SOGGA predicts that the (001) surface plane of BiGaSe$_3$ in P2$_1$/m (thickness t = 20.0 Å) has a computed energy gap of 0.5 eV.